DFT results

a mean-field microkinetic model on RPBE//rev-vdW-DF2 (worse than guessing on published processes) predicts that thermal ALD of NiSi2 on Si-terminated NiSi2(111) from Ni(tmeda)Cl2, then SiHCl3, then H2 (doses: 10 Pa for 2 s then 100 Pa for 10 s then 100 Pa for 10 s, with 5 s purges, tmeda: tetramethylethylenediamine) (remark: this model missed its lab check; growth from the precursor alone may be false; the model has no sink for the precursor's carbon, so any that stays limits growth; some by-products' volatility is assumed; the precursor may be bound too weakly, as this method favours another spin; saturation is unsure, as dense layers rebuild the surface; no growth of NiSi2; that may be false, as this functional puts deposition too far uphill; not yet steady) has a net Ni loading per cycle at T = 200 °C of -0.017 atoms/nm², a net Si loading per cycle at T = 200 °C of -0.020 atoms/nm², a net Ni loading per cycle at T = 300 °C of 0.00 atoms/nm² and a net Si loading per cycle at T = 300 °C of 0.00 atoms/nm².
a mean-field microkinetic model on rev-vdW-DF2 (worse than guessing on published processes) predicts that three-step thermal NiSi ALD (Ni(iPr-dad)2 → SiH4 → H2) on the (111) face of NiSi terminated by both Ni and Si (doses: 10 Pa for 2 s then 100 Pa for 10 s then 100 Pa for 10 s, with 5 s purges, iPr-dad: 1,4-diisopropyl-1,4-diazabutadiene) (remark: this model missed its lab check; growth from the precursor alone may be false; the model has no sink for the precursor's carbon, so any that stays limits growth; self-limited growth, off the film's composition) has a net Ni loading per cycle at T = 400 °C of 0.81 atoms/nm² and a net Si loading per cycle at T = 400 °C of 1.6 atoms/nm².
a mean-field microkinetic model on optB88-vdW//rev-vdW-DF2 (worse than guessing on published processes) predicts that a Ni(CH2CHCH2)2/purge/SiH3CH3/purge thermal ALD cycle for Ni2Si on δ-Ni2Si(100) (Ni-terminated, axes ordered b < a < c) (doses: 10 Pa for 2 s then 100 Pa for 10 s, with 5 s purges) (remark: this model missed its lab check; growth from the precursor alone may be false; the precursor already loosens a ligand as it lands; the model has no sink for the precursor's carbon, so any that stays limits growth; saturation is unsure, as dense layers rebuild the surface; self-limited growth, off the film's composition, with solid C favoured) has a net Ni loading per cycle at T = 100 °C of 2.9 atoms/nm² and a net Si loading per cycle at T = 100 °C of 5.8 atoms/nm².